Simulation summary

crystal; space group; system; theory; remark; result; measured
trigonal AuInNiSn (112̄0) surface; P3m1; slab thickness = 6.2 Å; GGA-PBEsol; -; γ_surf 1.04 J/m^2; -
α-copper indium selenide (110) surface; -; slab thickness = 4.1 Å; HSE06 hybrid DFT; -; calculated band-gap energy 2.13 eV; bulk CuInSe2 (I-42d): band gap = 1.0 eV
orthorhombic CNNbW; Pmm2; Bi(W) defect, doped with 25% bismuth; r2SCAN meta-GGA; -; DOS near E_F (about ±0.4 eV) 0.230 states/eV per atom; -
MoSn2; P6222; (0001) surface, 9.8 Å film; SCAN; -; calculated band-gap energy 0.00 eV; -
diamond cubic Si; Fd-3m; In substituting for Si, 1 in 54; GGA-PBEsol; doubtful; "total magnetization of the cell 0.205 μB; maximum spin magnetic moment on a single atom 0.020 μB"; -
rhombohedral Al₂PSb (112̄0) surface; R3m; slab thickness = 16.6 Å; r2SCAN meta-GGA; -; VBM depth below vacuum 4.96 eV; -
GST-124; -; neutral V(Te) defect (next to 3 Ge and 3 Sb) in a sheet, 28-atom supercell; GGA-PBE; doubtful; EA 4.91 eV; -
B27 iron monoboride (001) surface; -; slab thickness = 8.0 Å; GGA-PBE; -; γ_surf 2.74 J/m^2; -
CsCl-type OsZr (110) surface; -; slab thickness = 13.9 Å; DFT-LDA; doubtful: it includes the strain energy of another functional's geometry; γ_surf 2.67 J/m^2; -
4H-SnSe2; P63mc; sheet, 2 layers; PBE+D3(BJ); -; energy of cleavage 0.37 J/m^2; -
orthorhombic CrSi₆Ta₂ (001) surface; C222; slab thickness = 19.4 Å; r2SCAN+rVV10; doubtful; work function 3.87 eV; -
NiAs-type molybdenum mononitride; -; -; revPBE; -; "DOS near E_F (about ±0.2 eV) 0.803 states/eV per atom; mean Fermi velocity ⟨v_F⟩ 3.609 10⁵ m/s"; -
trigonal CdHgSTe (112̄0) surface; P3m1; slab thickness = 6.5 Å; PET-OMat-S (machine-learned potential); -; γ_surf 0.13 J/m^2; -
tetragonal Co₂Fe₂NiPt (110) surface; P4/mmm; slab thickness = 8.2 Å; GGA-PBEsol; -; work function 4.76 eV; -
Al3NPAs; P3m1; -; PET-OMAD-S+D3(BJ) (machine-learned potential); -; bulk elastic modulus 98 GPa; -
monoclinic GeSi₃Ta₂; C2; -; r2SCAN meta-GGA; -; DOS near E_F (about ±0.4 eV) 0.261 states/eV per atom; -
triclinic Nb₃S₈Se₈W₅; P1; -; PBE+D3(BJ); -; formation energy referenced to the C2/m phases of WSeS and NbSeS 7.376 meV per atom; -
rhombohedral BaIPZr (112̄0) surface; R3m; slab thickness = 4.1 Å; GGA-PBE; -; work function 2.42 eV; -
PdNiGe; Pmn21; -; GGA-PBEsol; -; "unit-cell edge length a 3.918 Å; b lattice parameter 5.413 Å; c-axis lattice parameter 7.439 Å"; -
cubic BAs; F-43m; (110) surface, 11.8 Å film; r2SCAN meta-GGA; -; "mean NN distance 2.043 Å; extent of the slab's atomic coordinates along the surface normal 10.49 Å; separation of the closest pair of atoms 1.999 Å"; -
hexagonal AlC₂GaZr₄; P6̄m2; neutral Al(Ga) defect, 32-atom supercell; GGA-PBE; -; DOS near E_F (about ±0.4 eV) 0.392 states/eV per atom; -
tetragonal Co₂Cr; I4/mmm; -; GGA-PBEsol; -; "DOS near E_F (about ±0.2 eV) 1.473 states/eV per atom; mean Fermi velocity ⟨v_F⟩ 2.644 10⁵ m/s"; -
Cs2Au2I3Br3; Fmm2; -; r2SCAN meta-GGA; doubtful: it includes the strain energy of another functional's geometry; formation energy referenced to the I4/mmm phases of CsAuBr₃ and CsAuI₃ -0.091 meV per atom; -
hexagonal N₂TaV (112̄0) surface; P6̄m2; slab thickness = 7.1 Å; GGA-PBEsol; doubtful; maximum spin magnetic moment on a single atom 0.694 μB; -